Calculated properties

1. gaseous SnCl3(OMe), name: trichloro(methoxo)tin: G0W0@ωB97X-D3(BJ)//ωB97X-D3(BJ) (remark: not checked against measurements) binding energy of occupied level 2 counted down from the HOMO, degenerate levels counted once 11.8 eV, binding energy of occupied level 3 counted down from the HOMO, degenerate levels counted once 12.3 eV, binding energy of occupied level 4 counted down from the HOMO, degenerate levels counted once 12.7 eV, binding energy of occupied level 5 counted down from the HOMO, degenerate levels counted once 13.0 eV, binding energy of occupied level 6 counted down from the HOMO, degenerate levels counted once 14.1 eV, binding energy of occupied level 7 counted down from the HOMO, degenerate levels counted once 15.4 eV